{"compound": "orthorhombic tridymite (O2Si)", "space_group": "C2221", "system": "ε_biax = -1% in the (001) plane", "method": "PET-OMat-S (machine-learned potential)", "energy relative to the unstrained cell [meV/atom]": 0.712, "mean in-plane stress, positive in tension [GPa]": -0.710}
{"compound": "InLaTe2", "space_group": "R3m", "method": "DFT (PBEsol)", "volume [Å³/atom]": 35.8}